DFT results

r2SCAN predicts that Hf3ZrCr2Mn6 [R3m, #160] (remark: doubtful: it includes the strain energy of another functional's geometry) has a formation energy referenced to the R-3m phases of Zr2CrMn3 and Hf2CrMn3 of 1.054 meV per atom.